DFT results

r2SCAN meta-GGA gives the (100) surface of NdOBr [P4/nmm] (4.0 Å film) a surface energy σ of 0.5 J m⁻².

PET-MAD-S 1.6 (machine-learned potential) predicts that a (100)-oriented monoclinic TaW₂ surface [C2/m, no. 12] (t_film = 9.6 Å) has a surface energy σ of 3.6 J m⁻².

HSE06 hybrid DFT gives a (001)-oriented tetragonal Cu₈Ni surface [I4/mmm, no. 139] (t_film = 7.1 Å) (remark: doubtful: it includes the strain energy of another functional's geometry) a surface energy σ of 1.5 J m⁻².

r2SCAN meta-GGA predicts that a (100)-oriented tetragonal Ag₈In surface [I4/mmm, no. 139] (t_film = 4.3 Å) has a surface energy σ of 1.0 J m⁻².

DFT-LDA predicts that a (110)-oriented B2 FeSi surface (t_film = 5.8 Å) has a surface energy σ of 2.3 J m⁻².

PET-MAD-S 1.6 (machine-learned potential) predicts that a (001)-oriented cubic F₆PdSb surface [Fm3̄m, no. 225] (t_film = 8.3 Å) has a surface energy σ of 0.1 J m⁻².

EAM (force field) predicts that a (101̄0)-oriented hexagonal AlCu₅ surface [P6̄2m, no. 189] (t_film = 7.6 Å) has a surface energy σ of 1.5 J m⁻².

GGA-PBEsol gives a (100)-oriented tetragonal AuPdSn₂Sr surface [P4/nmm, no. 129] (t_film = 9.3 Å) a surface energy σ of 0.8 J m⁻².

HSE06 hybrid DFT predicts that a (101)-oriented tetragonal Ir₃Si surface [I4/mcm, no. 140] (t_film = 8.7 Å) (remark: doubtful: it includes the strain energy of another functional's geometry) has a surface energy σ of 2.6 J m⁻².

vdW-DF3-opt1 gives a (0001)-oriented Ni3Ti-type Pt₃Ti surface (t_film = 6.7 Å) (remark: doubtful: it includes the strain energy of another functional's geometry) a surface energy σ of 2.2 J m⁻².

vdW-DF3-opt2 gives a (001)-oriented orthorhombic Te₃Y₂ surface [Fddd, no. 70] (t_film = 6.4 Å) (remark: doubtful: it includes the strain energy of another functional's geometry) a surface energy σ of 0.5 J m⁻².

HSE06 hybrid DFT predicts that a (101)-oriented tetragonal Mn₅MoV₄ surface [P4/mmm, no. 123] (t_film = 11.2 Å) (remark: doubtful: it includes the strain energy of another functional's geometry) has a surface energy σ of 3.8 J m⁻².

PET-OMat-S (machine-learned potential) gives a (112̄0)-oriented rhombohedral AgAuLaPd surface [R3m, no. 160] (t_film = 9.2 Å) a surface energy σ of 0.8 J m⁻².

GGA-PBEsol predicts that a (101)-oriented tetragonal Al₅CuNi₄ surface [P4/mmm, no. 123] (t_film = 8.5 Å) has a surface energy σ of 2.4 J m⁻².

r2SCAN meta-GGA predicts that a (100)-oriented tetragonal MoNb₆Ru surface [I4/mmm, no. 139] (t_film = 6.8 Å) has a surface energy σ of 2.6 J m⁻².

PET-OMat-S (machine-learned potential) predicts that the (10-10) surface of TaFeB [P-62m] (20.5 Å film) has a surface energy σ of 3.5 J m⁻².

SevenNet-l3i5 (machine-learned potential) gives a (010)-oriented orthorhombic Pb₄S₃Se₂Sn surface [Imm2, no. 44] (t_film = 11.9 Å) a surface energy σ of 0.1 J m⁻².

r2SCAN meta-GGA predicts that a (010)-oriented orthorhombic Hf₃Mo₂Pd surface [Cmmm, no. 65] (t_film = 6.9 Å) has a surface energy σ of 2.6 J m⁻².

PET-OMat-S (machine-learned potential) predicts that a (0001)-oriented rhombohedral Mo₃Ta₂ surface [R3̄m, no. 166] (t_film = 13.9 Å) has a surface energy σ of 3.2 J m⁻².

DFT-LDA predicts that a (110)-oriented tetragonal AgAlCo surface [I4mm, no. 107] (t_film = 8.2 Å) (remark: doubtful: it includes the strain energy of another functional's geometry) has a surface energy σ of 1.9 J m⁻².

MACE-MPA-0 (machine-learned potential) predicts that the (100) surface of CaCuAl [I4/mmm] (4.3 Å film) has a surface energy σ of 0.8 J m⁻².

r2SCAN meta-GGA gives the (100) surface of BaNiSnGe2 [I4mm] (9.1 Å film) a surface energy σ of 0.7 J m⁻².

LDA+U gives a (100)-oriented triclinic CuO₆Ta₂ surface [P1̄, no. 2] (t_film = 10.9 Å) (remark: not the ground state; doubtful: it includes the strain energy of another functional's geometry) a surface energy σ of 1.1 J m⁻².

optPBE-vdW gives a (010)-oriented monoclinic ordered InGaS₀.₅Te₂.₅ surface [Cm, no. 8] (t_film = 4.2 Å) (remark: doubtful: it includes the strain energy of another functional's geometry) a surface energy σ of 0.3 J m⁻².